Calculated properties

crystal, space group, method, 5p orbital population per Cs atom (occupied states), occupied Cs 5p band center relative to the valence band maximum [eV], 6d orbital population per Np atom (occupied states), occupied Np 6d band center relative to the valence band maximum [eV], 5f orbital population per Np atom (occupied states), occupied Np 5f band center relative to the valence band maximum [eV]
CsNpWO₆, "Imma, no. 74", r²SCAN+U, 6.0, -7.56, 1.6, -3.96, 3.5, -1.63